DFT results

* tetragonal Au2CuTi (P4/mmm): PET-OMat-S (machine-learned potential) min. optical phonon freq. at Γ (imag. as negative) 77.43 cm^-1
* monoclinic CsMgNaO2 (C2/c): DFT (LDA) min. optical phonon freq. at Γ (imag. as negative) 55.87 cm^-1
* HfPt8 (I4/mmm): DFT-PBEsol min. optical phonon freq. at Γ (imag. as negative) 94.98 cm^-1
* tetragonal Cu2Pd3V (P4/mmm): PET-MAD-S 1.6 (machine-learned potential) min. optical phonon freq. at Γ (imag. as negative) 83.96 cm^-1
* orthorhombic AsS2Y3 (Immm): SevenNet-l3i5 (machine-learned potential) min. optical phonon freq. at Γ (imag. as negative) 75.31 cm^-1
* rhombohedral Nb4Rh (R-3m): DFT-PBEsol min. optical phonon freq. at Γ (imag. as negative) 145.8 cm^-1
* tetragonal Pb3S2Se2Sn (P4/mmm): PET-OMat-S (machine-learned potential) min. optical phonon freq. at Γ (imag. as negative) -80.92 cm^-1
* PdZrSb2 (P4/nmm): DFT-PBEsol min. optical phonon freq. at Γ (imag. as negative) 63.63 cm^-1
* tetragonal MnNi2Zn (I4/mmm): DFT-PBEsol min. optical phonon freq. at Γ (imag. as negative) 194.7 cm^-1
* tetragonal FeNi2 (I4/mmm): EAM (force field) min. optical phonon freq. at Γ (imag. as negative) 247.6 cm^-1
* cubic NiScSn (F-43m): DFT-PBEsol min. optical phonon freq. at Γ (imag. as negative) 172.4 cm^-1
* tetragonal KO4Rb2Tc (I-4): SevenNet-l3i5 (machine-learned potential) min. optical phonon freq. at Γ (imag. as negative) 51.06 cm^-1
* rhombohedral NiO6Y2Zn (R-3): DFT-PBEsol min. optical phonon freq. at Γ (imag. as negative) 118.9 cm^-1
* tetragonal Hg2SSe (I-42d): DFT-PBEsol min. optical phonon freq. at Γ (imag. as negative) 20.18 cm^-1
* tetragonal CoFeHfSi2 (I-4m2): DFT-PBEsol min. optical phonon freq. at Γ (imag. as negative) 130.6 cm^-1
* Pt3Ag7 (Pmm2): PET-OMAD-S (machine-learned potential) min. optical phonon freq. at Γ (imag. as negative) 32.90 cm^-1